Computed values

When tetrakis(dimethylamido)hafnium adsorbed on a full inhibitor layer of trimethoxy(propyl)silane (bound by Si(nPr)(OMe)3 + H* → SiC5H13O2* + CH4O; 2.8 per nm²), less one molecule per cell, on non-crystalline SiO2 with 4.1 surface OH groups per square nanometer (in-plane cell area 1.45 nm², pressure of the gas 10 Pa) is calculated with transition-state theory on r2SCAN+rVV10 (remark: not checked against measurements; one patch of a glass that a learned potential made; the slab has a lower form; with estimated vibrations), the log10(equilibrium coverage) of the molecularly adsorbed species at 250 °C, as a fraction of sites and with reactions neglected is -7.5.
We ran PBEsol on r2SCAN+rVV10 geometries on a perovskite superlattice with SrTiO3 and BaTiO3 layered parallel to the (111) plane (3 and 1 cation planes in turn, stress-free, space group Cm, pseudocubic axes a ≤ b ≤ c) (remark: not checked against measurements) and found that its mean Z*_aa(Sr) is 2.57 e, its mean Sr BEC along b is 2.57 e, its Born effective charge along c averaged over all Sr ions is 2.58 e, its mean Z*_aa(Ba) is 2.75 e, its mean Ba BEC along b is 2.75 e and its Born effective charge along c averaged over all Ba ions is 2.75 e.
When an In atom (bonded to 5 O; 3.70 Å from the defect) at interstitial H (charge -1; as H on metal; nearest metals Zn at 1.7 Å, Zn at 1.8 Å, In at 2.8 Å, Zn at 2.9 Å and Zn at 3.1 Å) in amorphous In-Zn oxide (In:Zn = 1:1) is calculated with r2SCAN (remark: such values missed their lab check, which had only other elements; a learned potential made the glass; usually not the lowest form at this charge), the ¹¹⁵In NQCC (C_Q) is -123 MHz and the η_Q is 0.46.
When an ordered alloy with In substituting for 1 of 6 Ga atoms in GaN in No. 186 (wurtzite, charge-neutral Ga5InN6 supercell, space group P31m, (10-10)[-12-10] shear, other stress components relaxed) is calculated with PBEsol (remark: not checked against measurements; earlier instabilities weren't tested), the ideal shear strength (ISS) taken as the first peak in true stress is 16.5 GPa, the critical engineering shear strain at the stress peak is 28 % and the change in ideal shear strength relative to the pure host is -13.8 %.
We ran r2SCAN+rVV10 on ZrO2:Gd,Nb (6.25 and 6.25 cat%, respectively) in the monoclinic P21/c phase (cell and ions relaxed to zero stress, single Zr28Gd2Nb2O64 SQS cell) and found that its average Bader charge of Gd is 2.19 e, its average Bader charge of Zr is 2.68 e, its average Bader charge of Nb is 2.87 e and its average Bader charge of O is -1.33 e.
We ran r2SCAN on C on Al's site next to Zn on Al's site in alpha-Al2O3 in R-3c (charge +2, C1 symmetry, local vibrational mode: the highest of 3, mainly a stretch of O-C) and found that its proportion of the vibrational mode's kinetic energy localised on the carbon of the defect is 0.74, its fraction of the mode's kinetic energy on one O atom 1.28 Å from the defect C atom is 0.19, its fraction of the mode's kinetic energy on one O atom 1.30 Å from the defect C atom is 0.03, its fraction of the mode's kinetic energy on one O atom 1.31 Å from the defect C atom is 0.02 and its angle of the mode eigenvector to the crystallographic c axis at the defect's carbon atom is 89 °.
When HexSH adsorbed on β-Si3N4(0001) with 6.0 F and 6.0 NH per nm² (intact molecule, surface coverage 0.67 nm^-2) is calculated with ωB97M-V//r2SCAN+rVV10 (remark: not checked against measurements), the E_ad (negative values indicate attraction to the surface) is -0.71 eV.
We ran r2SCAN+rVV10//rev-vdW-DF2 on loss of one H from BH2OC(CF3)(CHC(CF3)(O))* to form BHOC(CF3)(CHC(CF3)(O))* and H* on iridium (211) (remark: the same calculation in rev-vdW-DF2 missed its lab check; the barrier may be far too high, as the path may not begin at the reactant's lowest pose) and found that its transition-state energy referenced to the vapor-phase reactant is -3.07 eV.
When (-111) surface of hydroxylated monoclinic ZrO2, 4.5 bridging OH groups per nm², following adsorption of 4.5 HF per nm² (1.33 nm² surface cell) is calculated with r2SCAN+rVV10 (remark: a rebuilt layer, which a real surface needn't reach), the mean net atomic charge (Bader) of added F with 1 Zr neighbors is -0.76 e and the average F–Zr bond length of added F bonded to 1 Zr is 2.002 angstrom.
We ran RPBE//rev-vdW-DF2 on IrF6 adsorbed on Si-terminated IrSi(011) (axes b < a < c) (remark: the same calculation in rev-vdW-DF2 missed its lab check) and found that its adsorption energy, with more negative values meaning stronger binding is -3.42 eV and its reaction energy of formation from solid iridium, gaseous HF and gaseous H2 is 2.54 eV.
When the splitting of IrBr(g) into atomic iridium and atomic bromine is calculated with r2SCAN-D4//ωB97X-D3(BJ) (remark: not checked against measurements; includes a large, rough spin-orbit shift), the dissociation energy at 0 K is 3.24 eV.
When the reaction Cl* + H* → HCl(g) (recombinative desorption) with one atom from each of two neighbouring top atoms that aren't dimerised (SiH-Cl and GeH-H) on otherwise H-terminated Si(001)-(2×1) (2.36 nm² surface cell) is calculated with transition-state theory on r2SCAN+rVV10 (remark: this method missed its lab check on barriers; a lower path may exist), the base-10 logarithm of the barrier-crossing rate constant in s⁻¹ at 400 °C is -1.5, the base-10 logarithm of the barrier-crossing rate constant in s⁻¹ at 600 °C is 1.9, the base-10 logarithm of the barrier-crossing rate constant in s⁻¹ at 800 °C is 4.0 and the base-10 logarithm of the barrier-crossing rate constant in s⁻¹ at 1000 °C is 5.4.
We ran B2GP-PLYP-D3(BJ)//ωB97X-D3(BJ) on gaseous MoCp(CO)2(NO) (name: dicarbonyl(cyclopentadienyl)(nitrosyl)molybdenum) (remark: not checked against measurements; the double hybrid and the other functionals disagree; spin-contaminated) and found that its ionisation energy (vertical) is 8.52 eV and its AIE is 8.36 eV.
We ran scalar-relativistic r2SCAN on an isolated pair of neutral Rb and Sb atoms (lowest electronic state found, the interaction energy over the bare nuclei's repulsion) (remark: not checked against measurements) and found that its screening function χ at an internuclear separation of 0.3 Å is 0.122, its screening function χ at an internuclear separation of 0.35 Å is 0.0977, its screening function χ at an internuclear separation of 0.4 Å is 0.0777, its screening function χ at an internuclear separation of 0.45 Å is 0.0619, its screening function χ at an internuclear separation of 0.5 Å is 0.0504 and its screening function χ at an internuclear separation of 0.6 Å is 0.0350.
When Pt3Tl2 in P63/mmc (r2SCAN structure) is calculated with HSE06, the ballistic-limit conductance per cross-sectional area, current crossing the (0001) plane is 0.0664 ×10¹⁵ S/m², the ballistic-limit conductance per cross-sectional area, current crossing the (10-10) plane is 0.0763 ×10¹⁵ S/m², the ballistic-limit conductance per cross-sectional area, current crossing the (11-20) plane is 0.0781 ×10¹⁵ S/m² and the ballistic-limit conductance per cross-sectional area, current crossing the (10-11) plane is 0.0814 ×10¹⁵ S/m².
We ran optB88-vdW//rev-vdW-DF2 on SiI2OCH(CH2N(CH3)2)(CH3) adsorbed on Si-terminated NiSi2(111) (remark: the same calculation in rev-vdW-DF2 missed its lab check) and found that its formation energy (against CH4(g), NH3(g), H2O(g), SiH4(g), HI(g) and H2(g)) is 0.19 eV.